When tetragonal MnPt6Sc (P4/mmm) is calculated with DFT-r2SCAN, the mean Bader charge (Sc) is 1.72 e, the mean Bader charge (Mn) is 1.12 e and the mean Bader charge (Pt) is -0.47 e.
We ran r2SCAN+U on triclinic FeO6TeZn2 (P1) and found that its gap slope with pressure is 5.5 meV/GPa, its calculated gap slope with log volume is -0.90 eV, its calculated least direct gap slope with log volume is -0.90 eV, its log moment slope with log volume is 0.02 and its hydrostatic bulk modulus is 164 GPa.
We ran DFT-r2SCAN on monoclinic ClDyMoO4 (C2/m) and found that its elastic constant (C46) is 4.2 GPa.
We ran DFT-r2SCAN on monoclinic InNa4O6Sb (C2) and found that its electron mass (at 2° from the normal to the ab plane) is 0.40 m_e and its electron mass (across that direction) is 0.35 m_e.
When orthorhombic Al2GaHf3Ir2Ni (Amm2) is calculated with DFT-r2SCAN, the volume is 16.4 Å³ per atom.
We ran DFT-r2SCAN on cubic La4Si3 (I-43d) and found that its field gradient Vzz (La) is -6.59 ×10²¹ V/m², its field gradient's asymmetry (La) is 0.00, its quadrupole coupling size (La) is 32.8 MHz, its highest NQR line (La) is 7.03 MHz, its field gradient Vzz (Si) is 1.63 ×10²¹ V/m² and its field gradient's asymmetry (Si) is 0.00.
When triclinic C13H11Cl3O2S4Zn (P-1) is calculated with r2SCAN+rVV10, the mean Bader basin volume (Zn) is 12.5 Å³, the mean Bader basin volume (H) is 6.4 Å³, the mean Bader basin volume (C) is 9.9 Å³, the mean Bader basin volume (O) is 15.2 Å³, the mean Bader basin volume (S) is 26.8 Å³ and the mean Bader basin volume (Cl) is 30.3 Å³.
When monoclinic CeCu2S4Tl2 (C2/m) is calculated with DFT-r2SCAN, the mean Bader basin volume (Tl) is 29.9 Å³, the mean Bader basin volume (Ce) is 18.2 Å³, the mean Bader basin volume (Cu) is 12.7 Å³ and the mean Bader basin volume (S) is 25.8 Å³.
When monoclinic C3Hf2Zr2 (C2/m) is calculated with DFT-r2SCAN, the elastic constant (C46) is 4.0 GPa.
When tetragonal HgIRb (P4/nmm) is calculated with r2SCAN + spin-orbit coupling, the valence spin splitting is 0.00 meV, the valence spin splitting coefficient α is 0.00 eV Å, the conduction spin splitting is 0.00 meV and the conduction spin splitting coefficient α is 0.00 eV Å.
When cubic CuS4V2 (F-43m) is calculated with DFT-r2SCAN, the formation energy is -1.00 eV per atom.
We ran DFT-r2SCAN on trigonal O6Pt2Sc (P-31m) and found that its shear modulus is 73.1 GPa, its Young's modulus is 194 GPa, its Poisson ratio is 0.33, its density is 8.62 g/cm³, its hydrostatic bulk modulus is 174 GPa and its universal anisotropy index is 0.64.
When monoclinic BCaF5 (C2/c) is calculated with r2SCAN + spin-orbit coupling, the valence spin splitting is 0.00 meV, the valence spin splitting coefficient α is 0.00 eV Å, the conduction spin splitting is 0.00 meV and the conduction spin splitting coefficient α is 0.00 eV Å.
We ran r2SCAN+rVV10 on monoclinic Fr3S3Y (C2/m) and found that its mean Bader charge (Fr) is 0.79 e, its mean Bader charge (Y) is 1.91 e and its mean Bader charge (S) is -1.43 e.
We ran DFT-HSE06 on LiGaCl3 (Pnma) and found that its calculated least direct gap is 5.16 eV and its calculated band gap with spin-orbit coupling is 5.07 eV.
We ran DFT-r2SCAN on tetragonal GaRu2Sc2 (P4/mbm) and found that its states at the Fermi level is 0.37 per eV per atom.